Simulation summary

With harmonic transition-state theory on RPBE//rev-vdW-DF2, we obtain for the reaction Al(N(CH3)2)(CH3)* → Al(N(CH3)2)* + CH3* on Mo(111) a base-10 logarithm of the forward reaction rate constant in s⁻¹ at 200 °C of 10.6, a base-10 logarithm of the forward reaction rate constant in s⁻¹ at 300 °C of 11.2, a base-10 logarithm of the forward reaction rate constant in s⁻¹ at 400 °C of 11.6 and a log10 of the backward rate constant in site⁻¹ s⁻¹ at 300 °C and unit coverages of 10.5.